First-principles data

* cubic magnesium oxide (Fm-3m), Na_Mg–Na_Mg complex, charge 0, spin 1, about D2h symmetry, nucleus: Na with 6 O at 2.20 to 2.30 Å, part of the defect, 2.3 Å from the atom with the most spin, mean of 2 alike: PBEsol on HSE06 geometries (remark: HSE06, which gave the structure, may spread the hole too far; not a gapped ground state in this method; the isotropic part lacks core polarization) isotropic ²³Na hyperfine coupling a -4.94 MHz, axial ²³Na hyperfine coupling b (A∥ = a + 2b) -0.45 MHz
* tetragonal iridium oxide (P4_2/mnm), In_i diffusion: PBEsol on r2SCAN geometries (remark: not checked against measurements; a structure wasn't relaxed in its final electronic state) solution energy at the highest saddle (against bulk In) 4.74 eV
* cubic tantalum carbide (Fm-3m), Ar_i, another low site, Ar takes a site of C and pushes that atom out, Ar next to 6 Ta and 6 C, host C displaced off the lattice sites, 0.40 Å from the nearest ideal C site: r2SCAN Bader charge of Ar -0.28 e, Bader volume of Ar 13.2 Å³
* reaction in which HCl cleaves the Ge–N bond of GeF3-NHGe(OH)3, a model fragment of an oxidised germanium nitride surface, in an aqueous medium, 3 further explicit waters, etchant at 1 mol/L, its parts already together, associative path: ωB97M-V/C-PCM//B3LYP-D4 (remark: this method missed its lab check; in ωB97M-V/SMD it lies below a neighboring minimum, so is no barrier from that side) Gibbs energy of the first transition state relative to the separated reactants (Ge-Cl forms, 25 °C) 23.4 kJ/mol, Gibbs energy of the fourth transition state relative to the separated reactants (H transfer, 25 °C) -42.7 kJ/mol
* gas-phase dissociation GaCl2(hfac) → GaCl(hfac) + Cl, hfac: hexafluoroacetylacetonato: PBE0-D3(BJ)//ωB97X-D3(BJ) (remark: not checked against measurements) bond dissociation energy at 0 K 4.33 eV
* HfO2:Y (12.5 cat%) in the monoclinic P21/c phase with compensating V_O on 3.12% of sites, clamped to the polar phase's (001) plane at -2% biaxial strain, in its own lowest orientation, one quasi-random Hf28Y4O62 cell: r2SCAN+rVV10 mean Born effective charge of Y 3.93 e, mean Born effective charge of Hf 5.08 e, mean Born effective charge of O -2.55 e
* adsorbate-free Pt (111) facet, C atom (bonded to 3 H and N; one of 2 alike) of intact adsorbed SiMe3(NMe2), coverage 0.94 per nm²: r2SCAN ΔSCF on r2SCAN+rVV10 geometries (remark: not checked against measurements) core-level C 1s binding-energy shift (relative to C bonded to 3 H and N in gaseous SiMe3(NMe2), after adding the adsorbate-free surface's work function) -0.41 eV, initial-state part of the C 1s shift (relative to C bonded to 3 H and N in gaseous SiMe3(NMe2), after adding the adsorbate-free surface's work function) 1.99 eV, final-state (screening) part of the C 1s shift (relative to C bonded to 3 H and N in gaseous SiMe3(NMe2), after adding the adsorbate-free surface's work function) -2.40 eV
* bare (100) face of TiN, surface Ti atom (bonded to 5 N, and to Cl of the adsorbate; level with the adsorbate-free surface's top heavy atom; one of 2 alike) beside intact adsorbed SOCl2, coverage 0.86 per nm²: PBEsol ΔSCF on r2SCAN+rVV10 geometries (remark: its lab check passed, but had no case like this; partly dissociated, with a bond stretched by over 18%; at best metastable, as a reacted form is lower) core-level Ti 2p3/2 binding-energy shift (relative to the substrate's own line) 0.23 eV
* cubic gold (Fm-3m), Sc solute atom at an Au lattice site, coherent TB on (111),, relative to its site in the bulk: RPBE on rescaled r2SCAN geometries (VASP) (remark: not checked against measurements) site energy (0.0 Å from the fault's middle, in hexagonal stacking) 0.020 eV, site energy (2.4 Å from the fault's middle, in cubic stacking) -0.008 eV
* COOH* on Ru(10-15) at an EtCp precoverage of 1.8 nm⁻², 1.69 nm² cell: rev-vdW-DF2 shortest bond from adsorbate O to surface Ru 2.13 Å, shortest bond from adsorbate C to surface Ru 2.03 Å, longest O-C bond length within the adsorbate 1.35 Å, O-H bond length within the adsorbate 0.98 Å
* F at a subsurface interstitial site of Si-terminated NiSi2(111), the most weakly bound atom of an adsorbed layer of 5.9 F atoms/nm² (3 per cell), with the others left on the surface, most stable site up to 2.58 Å deep: rev-vdW-DF2 height of F above the clean surface's top atoms -2.37 Å, distance from F to the nearest Si 1.77 Å, distance from F to the nearest Ni 2.04 Å, distance from F to the nearest other F of the layer 4.71 Å, Bader charge of F -0.94 e
* low-density amorphous InGaZnO4 (5.53 g/cm³), Ga atom (bonded to 5 O; 3.79 Å from the defect) at two interstitial H from a split H2 (charge 0; as one H on metal and a hydroxyl; the metals nearest to either H are Zn at 1.6 Å, Ga at 2.4 Å, Zn at 2.5 Å, Ga at 2.6 Å and Zn at 2.7 Å): r2SCAN (remark: not checked against measurements; a learned potential made the glass; with the core hole its sign may differ) initial-state Ga 1s binding-energy shift (relative to its element's mean in the defect-free film) -0.21 eV, initial-state Ga 1s binding-energy shift (relative to the same atom without the defect) -0.04 eV